Calculated properties

Task: estimate the r2SCAN ΔSCF result for the Ga_Zn defect in InGaZnO₄ (P2/m, monoclinic) (Ga and Zn ordered in rows, charge +1, atom: Ga with 5 O at 1.87 to 2.25 Å, part of the defect) (remark: such values missed their lab check, which had only other elements).
Answer: ΔEB(Ga 2p) relative to the perfect crystal 0.63 eV, Ga 2p initial-state CLS vs. defect-free bulk 0.63 eV and screening contribution to the Ga 2p binding-energy shift with respect to the pristine crystal 0.00 eV

Task: estimate the HSE06 ΔSCF on r2SCAN geometries result for a Ga atom (neighbours O at 1.85, 1.86 and 1.88 Å; H at 1.59 Å; nearest metal Ga at 3.03 Å; 1.59 Å from the defect) at an O vacancy holding one H (charge -1; as H on metal; the missing O was bonded to 3 Ga; nearest metals Ga at 1.3 Å, Ga at 1.8 Å, Ga at 2.5 Å, Ga at 3.0 Å and Ga at 3.1 Å) in glassy Ga₂O₃ (remark: not checked against measurements; a learned potential made the glass; metals trap two of the electrons, and in HSE06 such forms are almost never as stable as charge +1; without the cell's charged background, about 0.2 eV higher per unit of positive charge).
Answer: Ga 2p core-level shift (CLS) from the mean Ga binding energy in the pristine film 0.18 eV

Task: estimate the r2SCAN ΔSCF result for a Ga atom (neighbours O at 1.87, 1.88 and 1.89 Å; H at 1.56 Å; nearest metal Ga at 2.97 Å; 1.56 Å from the defect) at an O vacancy holding one H (charge +1; as H on metal; the missing O was bonded to 1 In, 1 Ga and 2 Zn; nearest metals Ga at 1.7 Å, Zn at 2.1 Å, Zn at 2.3 Å, In at 2.8 Å and Ga at 3.5 Å) in amorphous indium gallium zinc oxide with an atomic ratio of In:Ga:Zn = 1:3:2 (remark: not checked against measurements; a learned potential made the glass; without the cell's charged background, about 0.2 eV higher per unit of positive charge).
Answer: Ga 2p core-level shift (CLS) from the mean Ga binding energy in the pristine film 0.71 eV

Q: What does HSE06 ΔSCF on r2SCAN geometries give for the nearest metal to an H on metal at interstitial H (charge -1) in amorphous gallium-zinc oxide (5:1 Ga:Zn) (remark: not checked against measurements; a learned potential made the glass; without the cell's charged background, about 0.2 eV higher per unit of positive charge; some sites include a lasting rearrangement of the glass; most sites probably have a lower form)?
A: The Ga 2p XPS binding-energy shift from the element's average in the defect-free film (mean over 7 Ga-occupied sites) is -0.26 eV, the minimum Ga 2p core-level binding-energy shift over 7 Ga sites (relative to the Ga mean in the defect-free film) is -0.70 eV, the Eb(Ga 2p, highest of 7 Ga sites) − Eb(Ga 2p, defect-free film mean) is 0.17 eV, the average Ga 2p binding energy of the 3 sites bonded to 3 O and 1 H minus the average for Ga in the defect-free film is -0.04 eV and the average Ga 2p binding energy of the 3 sites bonded to 4 O and 1 H minus the average for Ga in the defect-free film is -0.44 eV.

Task: estimate the LAK ΔSCF on r2SCAN geometries result for a Ga atom (neighbours O at 1.83, 1.85 and 1.86 Å; H at 1.60 Å; nearest metal Ga at 3.10 Å; 1.6 Å from the defect) at an O vacancy holding one H (charge +1; as H on metal; the missing O was bonded to 2 In and 1 Ga; nearest metals Ga at 1.8 Å, In at 2.2 Å, In at 2.4 Å, Ga at 3.4 Å and Zn at 3.5 Å) in amorphous indium gallium zinc oxide with an atomic ratio of In:Ga:Zn = 3:1:2 (remark: not checked against measurements; a learned potential made the glass; without the cell's charged background, about 0.2 eV higher per unit of positive charge).
Answer: Ga 2p core-level shift (CLS) from the mean Ga binding energy in the pristine film 0.48 eV

Q: What does LAK ΔSCF on r2SCAN geometries give for a Ga atom (with a share of the trapped electrons; neighbours O at 1.84, 1.86 and 1.89 Å; nearest metal In at 2.67 Å; 4.7 Å from the defect) at interstitial H (charge -1; as a hydroxyl; nearest metals Ga at 2.4 Å, In at 2.5 Å, Ga at 3.0 Å, In at 3.3 Å and Ga at 3.3 Å) in amorphous indium gallium zinc oxide with an atomic ratio of In:Ga:Zn = 1:2:1 (remark: not checked against measurements; a learned potential made the glass; metals trap two of the electrons, and in HSE06 such forms are almost never as stable as charge +1; includes a lasting rearrangement of the glass; without the cell's charged background, about 0.2 eV higher per unit of positive charge)?
A: The Ga 2p core-level shift (CLS) from the mean Ga binding energy in the pristine film is -0.23 eV.

Q: What does r2SCAN ΔSCF give for a Ga atom (neighbours O at 1.86, 1.90 and 1.91 Å; H at 1.59 Å; nearest metal Zn at 2.90 Å; 1.59 Å from the defect) at an O vacancy holding two H (charge +2; as one H on metal and a hydroxyl; the missing O was bonded to 1 Ga and 3 Zn; nearest metals Ga at 1.8 Å, Zn at 2.1 Å, Zn at 2.3 Å, Zn at 2.8 Å and Zn at 3.3 Å) in amorphous indium gallium zinc oxide with an atomic ratio of In:Ga:Zn = 1:3:6 (remark: not checked against measurements; a learned potential made the glass; the structure isn't a minimum in HSE06; without the cell's charged background, about 0.2 eV higher per unit of positive charge)?
A: The Ga 2p core-level shift (CLS) from the mean Ga binding energy in the pristine film is 0.39 eV.

Task: estimate the HSE06 ΔSCF on r2SCAN geometries result for a Ga atom (neighbours O at 1.80, 1.83, 1.85 and 1.86 Å; nearest metal Zn at 2.76 Å) in amorphous gallium-zinc oxide (1:5 Ga:Zn) (defect-free, quenched sample 1) (remark: not checked against measurements; a learned potential made the glass).
Answer: Ga 2p core-level shift (CLS) from the mean Ga binding energy in the pristine film -0.31 eV

Q: What does PBEsol ΔSCF on HSE06 geometries give for a Ga atom (bonded to 4 N at 1.95 to 1.97 Å; 3.4 Å from the defect's centre; 6.1 Å into the Al0.25Ga0.75N from the interface at the N face (000-1) of GaN) at interstitial H (charge +1; 4.9 Å into the Al0.25Ga0.75N from the interface at the N face (000-1) of GaN) in a stack of Al₀.₂₅Ga₀.₇₅N/GaN(0001) with the Al₀.₂₅Ga₀.₇₅N coherently strained to the substrate (remark: atoms' shifts narrowly missed their lab check; one small model of the interface; the alloy is an ordered stand-in; includes this model's interface dipole)?
A: The ΔEB(Ga 2p) with respect to the mean EB inside the GaN without the defect is 0.43 eV, the Ga 2p core-level shift in the initial-state approximation, relative to the average for atoms inside the GaN in the absence of the defect is 0.39 eV and the screening contribution to the Ga 2p core-level shift, referenced to the average inside the GaN without the defect is 0.04 eV.

Q: What does HSE06 ΔSCF on r2SCAN geometries give for a Ga atom (neighbours O at 1.77, 1.84 and 1.88 Å; H at 1.65 Å; nearest metal Zn at 2.66 Å; 1.65 Å from the defect) at an O vacancy holding two H (charge 0; as two H on metals; the missing O was bonded to 2 Ga and 2 Zn; nearest metals Ga at 1.9 Å, Zn at 2.3 Å, Zn at 2.7 Å, Zn at 3.0 Å and Ga at 3.0 Å) in amorphous gallium-zinc oxide (1:1 Ga:Zn) (remark: not checked against measurements; a learned potential made the glass)?
A: The Ga 2p core-level shift (CLS) from the mean Ga binding energy in the pristine film is -0.49 eV.

Task: estimate the r2SCAN ΔSCF result for a metal with a share of the trapped electrons at an O vacancy holding one H (charge -1; with two electrons trapped on metals) in amorphous indium gallium zinc oxide with an atomic ratio of In:Ga:Zn = 1:4:1 (remark: not checked against measurements; a learned potential made the glass; without the cell's charged background, about 0.2 eV higher per unit of positive charge; some sites may ionize in a larger cell; some sites include a lasting rearrangement of the glass; most sites are probably less stable than at charge +1).
Answer: Ga 2p XPS binding-energy shift from the element's average in the defect-free film (mean over 7 Ga-occupied sites) -0.57 eV, minimum Ga 2p core-level binding-energy shift over 7 Ga sites (relative to the Ga mean in the defect-free film) -1.01 eV and Eb(Ga 2p, highest of 7 Ga sites) − Eb(Ga 2p, defect-free film mean) 0.17 eV

Q: What does PBEsol ΔSCF on r2SCAN geometries give for Ga on Zr's site next to a vacancy of O in monoclinic ZrO2 (P21/c) (charge -1, on the O site with 3 Zr at 2.05 to 2.16 Å, atom: Ga with 3 O at 1.95 to 2.38 Å, part of the defect) (remark: such values missed their lab check, which had only other elements)?
A: The Ga 2p BE shift referenced to the gallium-on-zirconium defect with charge -1 is -0.23 eV.

Q: What does HSE06 ΔSCF on r2SCAN geometries give for a Ga atom (neighbours O at 1.80, 1.83, 1.85 and 1.86 Å; nearest metal Ga at 2.80 Å; 2.16 Å from the defect) at an O vacancy (charge +2; the missing O was bonded to 4 Ga; nearest metals Ga at 2.2 Å, Ga at 2.2 Å, Ga at 2.5 Å, Ga at 2.7 Å and Ga at 3.5 Å) in amorphous indium-gallium oxide (1:5 In:Ga) (remark: not checked against measurements; a learned potential made the glass; without the cell's charged background, about 0.2 eV higher per unit of positive charge)?
A: The Ga 2p core-level shift (CLS) from the mean Ga binding energy in the pristine film is 0.08 eV.

Task: estimate the PBEsol ΔSCF on HSE06 geometries result for a Ga atom (bonded to 3 O at 1.80 to 1.87 Å and 1 F at 1.91 Å; bonded to the added F; 0.4 Å into the amorphous InGaZn4O7 from the interface) at an O vacancy with added F (charge +1; 0.3 Å into the amorphous InGaZn4O7 from the interface) in a stack of amorphous HfO2 on amorphous InGaZn4O7 (remark: atoms' shifts narrowly missed their lab check; one small model of the interface).
Answer: ΔEB(Ga 2p) relative to the same atom in the defect-free system 0.58 eV, initial-state component of the Ga 2p CLS vs. the same atom in the defect-free cell 0.52 eV and ΔEB^final(Ga 2p), screening term only, vs. the same atom without the defect 0.06 eV

Q: What does r2SCAN ΔSCF give for a Ga atom (neighbours O at 1.84, 1.85, 1.86, 2.08 and 2.11 Å; nearest metal Zn at 2.87 Å; 2.54 Å from the defect) at interstitial H (charge +1; as a hydroxyl; nearest metals Zn at 2.5 Å, Ga at 2.5 Å, In at 2.6 Å, Ga at 2.7 Å and In at 2.8 Å) in amorphous indium gallium zinc oxide with an atomic ratio of In:Ga:Zn = 2:1:1 (remark: not checked against measurements; a learned potential made the glass; without the cell's charged background, about 0.2 eV higher per unit of positive charge)?
A: The Ga 2p core-level shift (CLS) from the mean Ga binding energy in the pristine film is 0.13 eV.

Task: estimate the r2SCAN ΔSCF result for a Ga atom (neighbours O at 1.80, 1.87 and 1.90 Å; H at 1.59 Å; nearest metal In at 3.03 Å; 1.59 Å from the defect) at an O vacancy holding one H (charge -1; as H on metal; the missing O was bonded to 2 In and 1 Ga; nearest metals Ga at 2.0 Å, In at 2.7 Å, In at 3.0 Å, In at 3.1 Å and In at 3.4 Å) in amorphous In-Ga-Zn oxide (In:Ga:Zn = 10:1:1) (remark: not checked against measurements; a learned potential made the glass; it may ionize in a larger cell; metals trap two of the electrons, and in HSE06 such forms are almost never as stable as charge +1; includes a lasting rearrangement of the glass; without the cell's charged background, about 0.2 eV higher per unit of positive charge).
Answer: Ga 2p core-level shift (CLS) from the mean Ga binding energy in the pristine film 0.15 eV